First-principles data

H at an interstitial site adjacent to Al on the Hf site in o-HfO2 (space group Pca21) (charge +1, spin 1/2, about C1 symmetry, nucleus: O with 3 Hf at 2.08 to 2.20 Å and 1 O at 2.29 Å, 2.29 Å from the atom with the most spin) was studied in r2SCAN on HSE06 geometries (remark: a lower, rearranged state exists; the electron may be partly the host's own), where its quadrupole coupling eQVzz/h of ¹⁷O equals -4.24 MHz and its net spin on the atom (in its Voronoi cell) equals 0.329 electrons. Nb on the Zr site adjacent to Cl on the O site in monoclinic ZrO2 (charge -1, spin 1/2, on the O site with 3 Zr at a mean 2.09 Å, about C1 symmetry, nucleus: O with 3 Zr at 2.12 to 2.18 Å and 1 Nb at 2.20 Å, 2.2 Å from the atom with the most spin) was studied in r2SCAN on HSE06 geometries, where its quadrupole coupling eQVzz/h of ¹⁷O equals -0.64 MHz and its net spin on the atom (in its Voronoi cell) equals 0.044 electrons.